At the r²SCAN+rVV10 level, Rb2NpS4 [I4/mmm] shows a compression modulus of 34 GPa.
At the DFT-r2SCAN level, monoclinic Zr<sub>3</sub>Ga<sub>7</sub> [C2/m, No. 12] shows a compression modulus of 107 GPa.